First-principles data

| formula | space group | theory | energy above hull [meV/atom] | cohesive energy [eV/atom] | density [g/cm³] | expt. |
|---|---|---|---|---|---|---|
| NH₄ZnBP₂O₈ | P1̄, No. 2 | r2SCAN meta-GGA | 0.0 | 4.83 | 2.68 | density = 2.687 g/cm³ (triclinic, X-ray density) |